First-principles data

CdZnCl₄ (space group C2/m) was studied in HSE06@PBE, where its calculated band gap equals 4.97 eV. Within DFT (PBEsol), VNbO₄ (space group Cmmm) is found to have a magnetic moment of 0.31 μB/atom. MgGePb2N4 (space group Aem2) was studied in r2SCAN meta-GGA, where its density of states within about 0.4 eV of the Fermi level equals 0.246 states/eV per atom. A 2D sheet of GaSe (gallium monoselenide) was studied in r2SCAN meta-GGA, where its calculated band gap equals 2.45 eV. TlI-type silver monochloride was studied in r2SCAN meta-GGA, where its calculated band gap equals 1.00 eV. Measurements on AgCl (Fm-3m) find a band gap of 3.2 eV (298 K). Within PBE+D3(BJ), MoAsF (space group P6̄m2) is found to have a lattice constant a of 2.870 Å, a lattice constant c of 12.96 Å, a density of 6.820 g/cm³ and a mean distance to the nearest neighbour of 2.450 Å. hexagonal GST147 (space group P3̄m1) was studied in rev-vdW-DF2, where its volume equals 31.6 Å³/atom. Within MACE-MPA-0 (machine-learned potential), a 2D sheet of HfS₂ (hafnium(IV) sulfide) (remark: without LO-TO splitting) is found to have a highest zone-center phonon of 324 cm-1. Within DFT-LDA, Sn₂GeSi (space group Pmm2) is found to have a formation energy of 0.11 eV/atom. Within HSE06@PBE, Li2TaNbO6 (space group R-3) (at 8 GPa) (remark: doubtful: the k-points may have missed a band edge, or a crossing of bands) is found to have a calculated band gap of 4.95 eV. Within DFT (PBEsol), Ba₃Al₂Sn₂ (space group Immm) is found to have a formation energy of -0.54 eV/atom. Within vdW-DF-cx, Cu₂O (dicopper oxide) (space group Pn3̄m) is found to have a lowest optical phonon at the zone centre (negative if imaginary) of 68.63 cm⁻¹. TaMoSSe3 (space group P3m1) (+1% biaxial strain in the (0001) plane) was studied in PBE+D3(BJ), where its calculated band gap equals 0.00 eV. MgZnO₂ (space group R3m) (+2% biaxial strain in the (0001) plane) was studied in PET-OMat-S+D3(BJ) (machine-learned potential), where its volume equals 12.3 Å³/atom. Within r2SCAN meta-GGA, TaRu₂Al (space group P4/mmm) (+2.25% shear strain between [100] and [001]) is found to have a calculated band gap of 0.00 eV. Within RPBE, CsCl-type TiRu is found to have a calculated band gap of 0.00 eV. Experiment gives it a band gap of 0 eV (B2, a metal, no gap).